DFT results

At the SCAN+rVV10 level, ZnScIrPt (F-43m) shows a formation energy of -0.87 eV per atom.
According to PET-OMat-S (machine-learned potential), MoTa₂Zr (P4/mmm, #123) has a formation energy of -0.02 eV per atom.
At the DFT-r2SCAN level, ordered Cs₁.₅Na₀.₅WO₄ (P3̄m1, #164) shows a formation energy of -2.36 eV per atom.
At the DFT-r2SCAN level, MgLi₂SiSe₃S (P1, #1) shows a formation energy of -1.19 eV per atom.
According to AM05, SnIn (P4/mmm, #123) has a formation energy of 0.02 eV per atom.
According to DFT (LDA), Sn₂ZnBeAs₄ (I4̄2m, #121) (remark: doubtful: it includes the strain energy of another functional's geometry) has a formation energy of -0.14 eV per atom.
According to DFT-HSE06, Pt₃PdIr₄ (I4/mmm, #139) has a formation energy of 0.15 eV per atom.
At the DFT-HSE06 level, ordered Ba₀.₅Sr₀.₅ZnSi₀.₇₅Ge₀.₂₅ (I4mm, #107) shows a formation energy of -0.41 eV per atom.
At the DFT-HSE06 level, InAuSc₂ (P4/mmm, #123) shows a formation energy of -0.69 eV per atom.
According to DFT-HSE06, ZrSi₅N₈ (F4̄3m, #216) has a formation energy of -0.95 eV per atom.
According to MACE-MPA-0 (machine-learned potential), PbPtLi₂Sr (I4mm, #107) has a formation energy of -0.47 eV per atom.
At the DFT (LDA) level, Pt₅Ir (C2/m, #12) shows a formation energy of 0.04 eV per atom.
According to DFT-PBEsol, Ag2HgBr2I2 (P1) has a formation energy of -0.45 eV per atom.
According to r²SCAN+D3(BJ), HfZrSn2S8 (C2/m) has a formation energy of -1.18 eV per atom.
At the DFT-PBEsol level, In₃AsS₃ (Cm, #8) shows a formation energy of -0.42 eV per atom.
At the MACE-MPA-0 (machine-learned potential) level, ordered Ba₀.₅Ca₀.₅Sr₂InO (I4/mmm, #139) shows a formation energy of -1.33 eV per atom.
According to r²SCAN+D3(BJ)-ATM, AuCu (Pmma) has a formation energy of -0.04 eV per atom. Measurements on AuCu (phase not stated) find a formation enthalpy of -4.46 kcal/mol (298.15 K).
At the PET-OMAD-S (machine-learned potential) level, GeSi₂C₃ (P3m1, #156) shows a formation energy of -0.04 eV per atom.
At the DFT-r2SCAN level, BaPt4Mg (F-43m) shows a formation energy of -0.64 eV per atom.
According to DFT-PBEsol, ordered Cd₀.₆Mg₀.₄Se₀.₂Te₀.₈ (R3m, #160) has a formation energy of -0.58 eV per atom.
According to DFT-r2SCAN, ordered W₀.₅Mo₀.₅Al (Pm, #6) has a formation energy of -0.11 eV per atom.
At the DFT-HSE06 level, RuPdP (P4/nmm) (remark: doubtful: it includes the strain energy of another functional's geometry) shows a formation energy of -0.66 eV per atom.
According to r²SCAN+rVV10, GeTiS2Se2 (P3m1) has a formation energy of -0.85 eV per atom.
At the DFT-r2SCAN level, Ag₂BeSiO₄ (I4̄, #82) shows a formation energy of -1.94 eV per atom.
According to RPA@r²SCAN, ZnCd2 (Fm-3m) has a formation energy of 0.08 eV per atom.
According to r²SCAN+rVV10, Rb4Li2BiSb (Amm2) (remark: doubtful: it includes the strain energy of another functional's geometry) has a formation energy of -0.57 eV per atom.
According to DFT (LDA), PbNiRuCd (F4̄3m, #216) has a formation energy of 0.29 eV per atom.
At the DFT-PBEsol level, GaAl2NAs2 (Imm2) shows a formation energy of -0.46 eV per atom.
At the DFT-HSE06 level, In₂Ga₃AsBi₄ (Imm2, #44) (remark: doubtful: it includes the strain energy of another functional's geometry) shows a formation energy of -0.08 eV per atom.
According to DFT-r2SCAN, RhHf₃ (Fm3̄m, #225) has a formation energy of -0.17 eV per atom.
According to DFT-r2SCAN, In₂SSe₂ (Cm, #8) has a formation energy of -0.70 eV per atom.
At the DFT-PBEsol level, K2SCl6 (C2/m) shows a formation energy of -1.09 eV per atom.